Computed values

DFT (LDA) gives Cu incorporated on the Mn sublattice (Cu_Mn) in monoclinic TiMnNa2S4 (P2/m, No. 10) (1 in every 4 substituted) (remark: doubtful: it includes the strain energy of another functional's geometry) a substitutional energy of 1.14 eV.

DFT (LDA) gives Pb incorporated on the In sublattice (Pb_In) (next to 3 Ag and 9 In) in trigonal SnIn4Ag3 (P3m1, No. 156) (1 in every 16 substituted) (remark: doubtful: it includes the strain energy of another functional's geometry) a substitutional energy of 0.30 eV.

DFT (LDA) gives an atomically thin sheet of rhombohedral Po3Bi2 (R-3m, No. 166) (1 monolayer) a calculated E_g (direct) of 0.521 eV.

rMS-RPBEl gives monoclinic Au3AgLa4 (Pm, No. 6) (remark: doubtful: it includes the strain energy of another functional's geometry) an enthalpy of formation of -0.73 eV/atom.

optPBE-vdW gives a neutral O vacancy in Ti3IrO (I4/mcm) (30-atom cell) a density of states within about 0.4 eV of the Fermi energy of 0.885 states/eV per atom.

HSE12s predicts that the (010) face of orthorhombic Ni2Nb2GeSi (Pmc21, No. 26) (film thickness 14.2 Å) has an E_vac − E_F of 4.11 eV.

DFT-r2SCAN gives Sn4Ge3C (P-43m) an enthalpy of formation of 0.35 eV/atom.

DFT-HSE06 gives Pb substituting for Sn in ZrSnS3Se (Imm2) (1 in 4) a substitutional energy of 1.23 eV.